Calculated properties

ωB97M-V//ωB97X-D3(BJ) run on the gas-phase dissociative ionization e⁻ + SnF4(PMe3) → SnF4 + PMe3⁺ + 2 e⁻ (remark: not checked against measurements) finished: 0 K thermochemical threshold energy = 9.18 eV
r2SCAN-D4//ωB97X-D3(BJ) run on electron-induced loss of a singly charged chlorine cation from gas-phase InCl3(PH3) leaving neutral InCl2(PH3) and 2 free electrons (remark: not checked against measurements) finished: 0 K thermochemical threshold energy = 16.87 eV
PBE0-D3(BJ)//ωB97X-D3(BJ) run on the gas-phase dissociative ionization e⁻ + PtOCl2 → PtCl2 + O⁺ + 2 e⁻ (remark: not checked against measurements; a ground state's spin is unsure) finished: 0 K thermochemical threshold energy = 16.35 eV
CCSD(T)//ωB97X-D3(BJ) run on gas-phase dissociative electron attachment e⁻ + Ge(OMe) → Ge + OCH3⁻ (remark: not checked against measurements; an atom's spin-orbit lowering may be too small) finished: 0 K thermochemical threshold energy = 2.16 eV
ωB97M-V//ωB97X-D3(BJ) run on reaction TiCl4(PH3)(g) + e⁻ → TiCl3(PH3)⁻(g) + Cl(g) (remark: not checked against measurements; far from the other functionals) finished: 0 K thermochemical threshold energy = 1.04 eV
r2SCAN-D4//ωB97X-D3(BJ) run on Cl⁻ formation from gaseous CFClI by electron-induced ion-pair dissociation, leaving CFI⁺ (remark: not checked against measurements) finished: 0 K thermochemical threshold energy = 8.46 eV
ωB97M-V//ωB97X-D3(BJ) run on the gas-phase dissociative electron attachment e⁻ + Pt(MeCp)Me → PtMe + MeCp⁻ (remark: not checked against measurements; a ground state's spin is unsure) finished: 0 K thermochemical threshold energy = 0.69 eV
CCSD(T)//ωB97X-D3(BJ) run on MoCl2⁺ + Br + 2e⁻ channel in electron ionization of gaseous MoCl2Br (remark: not checked against measurements) finished: 0 K thermochemical threshold energy = 11.93 eV
CCSD(T)//ωB97X-D3(BJ) run on gas-phase DEA channel AsH(CH=CH2) + e⁻ → AsH⁻ + C2H3 (remark: not checked against measurements) finished: 0 K thermochemical threshold energy = 1.91 eV
B2GP-PLYP-D3(BJ)//ωB97X-D3(BJ) run on the gas-phase dissociative ionization e⁻ + CH2F → CH2⁺ + F + 2 e⁻ (remark: not checked against measurements) finished: 0 K thermochemical threshold energy = 15.34 eV
PBE0-D3(BJ)//ωB97X-D3(BJ) run on Cl⁻ formation from gaseous ZrCl3I by electron-induced ion-pair dissociation, leaving ZrCl2I⁺ (remark: not checked against measurements) finished: 0 K thermochemical threshold energy = 8.98 eV
PBE0-D3(BJ)//ωB97X-D3(BJ) run on reaction FeF(CO)2(g) + e⁻ → Fe(CO)2⁻(g) + F(g) (remark: not checked against measurements; a ground state's spin is unsure) finished: 0 K thermochemical threshold energy = 3.98 eV
CCSD(T)//ωB97X-D3(BJ) run on gas-phase ion-pair formation e⁻ + TaCl2(NMe2) → TaCl(NMe2)⁺ + Cl⁻ + e⁻ (remark: not checked against measurements; a ground state's spin is unsure) finished: 0 K thermochemical threshold energy = 7.97 eV
r2SCAN-D4//ωB97X-D3(BJ) run on electron-induced loss of a singly charged fluorine cation from gas-phase GeFCl3 leaving neutral GeCl3 and 2 free electrons (remark: not checked against measurements) finished: 0 K thermochemical threshold energy = 22.51 eV
PBE0-D3(BJ)//ωB97X-D3(BJ) run on the gas-phase dissociative electron attachment e⁻ + MgBr(OH) → MgBr⁻ + OH (remark: not checked against measurements) finished: 0 K thermochemical threshold energy = 2.77 eV
ωB97M-V//ωB97X-D3(BJ) run on the gas-phase dissociative electron attachment e⁻ + CH3CHF → CH3CH + F⁻, parent molecule: 1-fluoroethyl radical (remark: not checked against measurements; a ground state's spin is unsure) finished: 0 K thermochemical threshold energy = 1.91 eV
ωB97M-V//ωB97X-D3(BJ) run on the gas-phase dissociative electron attachment e⁻ + Nb(OMe)2 → Nb(OMe)⁻ + OCH3 (remark: not checked against measurements) finished: 0 K thermochemical threshold energy = 4.42 eV
CCSD(T)//ωB97X-D3(BJ) run on Si(GeH3)F2⁺ + F + 2e⁻ channel in electron ionization of gaseous Si(GeH3)F3 (remark: not checked against measurements) finished: 0 K thermochemical threshold energy = 14.30 eV
B2GP-PLYP-D3(BJ)//ωB97X-D3(BJ) run on gas-phase dissociative electron attachment e⁻ + Si(NEt2)2 → Si(NEt2) + NEt2⁻ (remark: not checked against measurements) finished: 0 K thermochemical threshold energy = 2.80 eV
PBE0-D3(BJ)//ωB97X-D3(BJ) run on gas-phase dissociative electron attachment e⁻ + SnMe2F → SnMe2⁻ + F (remark: not checked against measurements) finished: 0 K thermochemical threshold energy = 3.22 eV
r2SCAN-D4//ωB97X-D3(BJ) run on gas-phase Zr(NH2)2⁺ production via e⁻ + Zr(NH2)3 → Zr(NH2)2⁺ + NH2 + 2e⁻ (remark: not checked against measurements) finished: 0 K thermochemical threshold energy = 10.32 eV
PBE0-D3(BJ)//ωB97X-D3(BJ) run on gas-phase dissociative ionization e⁻ + Co(MeCp)(CO) → Co(CO) + MeCp⁺ + 2 e⁻ (remark: not checked against measurements; a ground state's spin is unsure) finished: 0 K thermochemical threshold energy = 11.67 eV
CCSD(T)//ωB97X-D3(BJ) run on electron-induced loss of a singly charged oxygen cation from gas-phase ReO(NH2) leaving neutral Re(NH2) and 2 free electrons (remark: not checked against measurements; some of this molecule's thresholds have a large triples correction) finished: 0 K thermochemical threshold energy = 20.26 eV
r2SCAN-D4//ωB97X-D3(BJ) run on gas-phase dissociative electron attachment e⁻ + Zr(OMe) → Zr + OCH3⁻ (remark: not checked against measurements; an atom's spin-orbit lowering may be too small) finished: 0 K thermochemical threshold energy = 3.31 eV
r2SCAN-D4//ωB97X-D3(BJ) run on gas-phase dissociative ionization e⁻ + MoCpMe(CO) → MoCpMe + CO⁺ + 2 e⁻ (remark: not checked against measurements; a ground state's spin is unsure) finished: 0 K thermochemical threshold energy = 15.77 eV
B2GP-PLYP-D3(BJ)//ωB97X-D3(BJ) run on gas-phase dissociative electron attachment e⁻ + Ta(NtBu)(NMe2)2 → Ta(NMe2)2⁻ + NtBu (remark: not checked against measurements; spin-contaminated) finished: 0 K thermochemical threshold energy = 6.21 eV
PBE0-D3(BJ)//ωB97X-D3(BJ) run on the gas-phase dissociative ionization e⁻ + ZrCpCl → ZrCp + Cl⁺ + 2 e⁻ (remark: not checked against measurements; a ground state's spin is unsure) finished: 0 K thermochemical threshold energy = 18.44 eV
B2GP-PLYP-D3(BJ)//ωB97X-D3(BJ) run on the gas-phase dissociative electron attachment e⁻ + Si(OMe)3(OEt) → Si(OMe)2(OEt) + OCH3⁻ (remark: not checked against measurements) finished: 0 K thermochemical threshold energy = 3.82 eV
r2SCAN-D4//ωB97X-D3(BJ) run on the gas-phase dissociative electron attachment e⁻ + AsH(NH2) → As(NH2) + H⁻ (remark: not checked against measurements; a ground state's spin is unsure) finished: 0 K thermochemical threshold energy = 2.21 eV
CCSD(T)//ωB97X-D3(BJ) run on gas-phase dissociative ionization e⁻ + Pd(allyl)F → Pd(allyl)⁺ + F + 2 e⁻ (remark: not checked against measurements) finished: 0 K thermochemical threshold energy = 10.87 eV
CCSD(T)//ωB97X-D3(BJ) run on gas-phase dissociative electron attachment e⁻ + SiH3(OtBu) → SiH3 + OtBu⁻ (remark: not checked against measurements) finished: 0 K thermochemical threshold energy = 2.91 eV
PBE0-D3(BJ)//ωB97X-D3(BJ) run on electron-attachment-induced cleavage of vapor-phase BCl(OH) into neutral B(OH) and the atomic chlorine anion (remark: not checked against measurements) finished: 0 K thermochemical threshold energy = -0.11 eV